Computed values

Compound  Case  Theory  Bader charge on Rh in the ground state [e]  Rh Bader charge (core-hole state, incl. hole charge) [e]
bare Rh(111) surface  surface Rh atom (bonded to 9 Rh, and to N of the adsorbate; 0.1 Å above the adsorbate-free surface's top heavy atom) beside intact adsorbed HNMe2, surface coverage 1.01 nm⁻²  r2SCAN on r2SCAN+rVV10 geometries  0.11  -0.02